First-principles data

AlInSSe2 (Cc) was studied in RPA@r2SCAN, where its mixing enthalpy with respect to Cc Al2SSe2 and Cc In2SSe2 equals 3.732 meV per atom.